Calculated properties

When the solution-phase reaction H2O + Ge(OH)(GeH3)(SiH3)2 → Ge(OH)2(GeH3)(SiH3) + SiH4 (solvent: water) (pure water as a continuum only, non-dissociated solutes at 1 mol/L) is calculated with ωB97M-V/C-PCM//B3LYP-D4 (remark: checked against only a few measurements), the Gibbs free energy of reaction at 25 °C is -27.6 kJ mol⁻¹.
We ran rev-vdW-DF2 on the SiH3I* ⟶ SiH2I* + H* dissociation on the mixed Ru/Si-terminated (110) facet of RuSi (CsCl type) (remark: not checked against measurements; a pose with a barely broken bond is lower) and found that its energy change of the surface reaction, each species adsorbed on its own is -0.11 eV.
We ran LAK on r2SCAN geometries on a Zn atom (bonded to 4 O; 3.86 Å from the defect) at interstitial H (charge -1; as H on metal; nearest metals Zn at 1.7 Å, Zn at 1.7 Å, In at 2.8 Å, Ga at 3.0 Å and Zn at 3.4 Å) in non-crystalline In–Ga–Zn oxide with [In]:[Ga]:[Zn] = 1:1:4 (remark: such values missed their lab check; a learned potential made the glass; usually not the lowest form at this charge) and found that its C_Q(⁶⁷Zn) is 21.0 MHz.
We ran r2SCAN on Re at the coincidence interface of Mo(110) with β-Si3N4(0001) (substituting for Mo 3.1 Å from the interface plane, one solute atom per 1.05 nm², matched at 15:2 surface cells, rotated by 19.5°, Si3N4 strained by 3.6% and 1.5%) (remark: not checked against measurements; an idealized interface, with no sites tried inside the Si3N4) and found that its segregation energy from substitutional solution in bulk molybdenum (negative when the solute is bound) is -0.09 eV.